Simulation summary

* calcite-type aluminum orthoborate: r2SCAN+rVV10 volumetric mass density 3.62 g/cc, ΔE vs. competing phases -21 meV atom⁻¹, energy of cohesion 6.73 eV per atom